BPSe4 (I-4)
functional: optB86b-vdW
conduction-band effective mass: 1.08 mₑ

ZnLiFrSe₂ (I4̄m2)
functional: TASK
conduction-band effective mass: 0.25 mₑ

Mg₅SrS₆ (C2/m)
functional: HSE06
conduction-band effective mass: 0.44 mₑ

CaSrSeS₃ (Aem2)
functional: GLLB-SC
conduction-band effective mass: 0.50 mₑ